Crystal; Space group; Case; Functional; Remark; Result; expt.
WGeSi; C2/m; -; PBEsol; -; mean atomic volume 14 Å3/atom; -
B1 LaP(001) surface; -; 18.1 Å film; WC; doubtful; N(E) within ~0.2 eV of EF 0.070 states/eV per atom; -
fluorite-type Al2Cu; -; -; AM05; -; N(E) within ~0.4 eV of EF 0.275 states/eV per atom; -
FeCo2Pt; Pmmm; neutral Co vacancy, 32-atom cell, from the pure elements; PBEsol; -; formation energy 1.7 eV; -
SbAs; R3m; neutral Sb vacancy (VSb), 32-atom cell, As-rich; r²SCAN; -; formation energy 1.4 eV; -
InVC2; P3m1; -; PBE; -; formation enthalpy 0.6 eV per atom; -
TaSi2(001) surface; I4/mmm; 8.2 Å film; r²SCAN; -; workfunction 4.2 eV; TaSi2 (P6222): work function = 4.71 eV (298 K)
Ag3In(11-20) surface; P-6m2; 6.1 Å film; revPBE; doubtful; N(E) within ~0.2 eV of EF 0.345 states/eV per atom; -
BaNi2AsP(100) surface; I4mm; 7.9 Å film; PBEsol; -; surface energy 0.9 J m⁻²; -
Nb3V; Pmma; (100) surface, 9.6 Å film; PET-OMat-S (machine-learned potential); -; surface energy 2.2 J m⁻²; -
2H-WSSe; -; free-standing 2D crystal, 2 layers; LDA; doubtful; ionization potential (IP) 4.6 eV; -
InAlPAs(11-20) surface; P3m1; 6.1 Å film; PBEsol; -; CBM depth below vacuum 4.6 eV; -
Ba2Sr2Hf3ZrO12; P4mm; -; PBE; doubtful; hole eff. mass (directional harmonic avg.) 1.221 m_e; -
Li2PdIn; F-43m; Pb incorporated on the In sublattice (PbIn), 1 in 8; PBEsol; doubtful; N(E) within ~0.4 eV of EF 0.361 states/eV per atom; -
FeCo5; P-6m2; Al incorporated on the Co sublattice (AlCo) (site 2 of 3), 20% Al; RPBE; -; "N(E) within ~0.4 eV of EF 1.066 states/eV per atom; degree of spin polarisation around EF -56.24 %; net spin magnetic moment per cell 8.522 μ_B; largest atomic spin magnetic moment 2.632 μ_B"; -
beta-Li3Sb; -; neutral H interstitial defect (H_i), 32-atom cell, Sb-rich; PET-OMat-S (machine-learned potential); -; formation energy 1.0 eV; -
Mg4H2O5; P-3m1; free-standing 2D crystal, 1 layer; PBE+D3(BJ); -; cleavage energy Ecl 0.7 J m⁻²; -
Mg2SnSiN4; I-4; neutral Sn self-interstitial (Sn_i), 32-atom cell; PBEsol; -; displacement d_max of the most displaced host atom 1.658 Å; -
Sn; Fm-3m; (111) surface, 13.9 Å film; WC; -; N(E) within ~0.2 eV of EF 0.530 states/eV per atom; -
HgZn2Sn3P6; P-4m2; Ga incorporated on the Sn sublattice (GaSn) (site 2 of 2), 1 in 6; PBE; doubtful; "net spin magnetic moment per cell 0.397 μ_B; largest atomic spin magnetic moment 0.029 μ_B"; -
η2-AlCu; -; -; PBE; -; N(E) within ~0.4 eV of EF 0.202 states/eV per atom; -
Ga2AlAs3(010) surface; Imm2; 18.1 Å film; LDA; -; calculated band gap 0.9 eV; -
W3MoSe7Te; Cm; -; PBE; -; "calculated widest gap in the density of states around EF 0.926 eV; calculated energy gap between occupied and unoccupied states 0.926 eV"; -
PbCa2F6(10-10) surface; P-3m1; 6.8 Å film; PBEsol; -; CBM depth below vacuum 2.2 eV; -